Calculated properties

Q: What does DFT-PBEsol give for a Pb substitutional in Ni (on 1 of 27 sublattice sites)?
A: The a is 3.509 Å, the average bond length at the dopant site (12 nearest neighbors) is 2.553 Å and the ΔV<sub>atom</sub>/V<sub>atom</sub> is 3.984 %.

Q: What does DFT-PBEsol give for a thin (100)-oriented layer of BaPd<sub>2</sub>Sb<sub>2</sub> (t ≈ 7 Å, outermost Pd atoms replaced with Cu)?
A: The average distance from each atom to its closest neighbor is 2.782 Å, the thickness d from the bottommost to the topmost atom is 5.012 Å and the substituent–host nearest-neighbor distance in the film is 2.563 Å.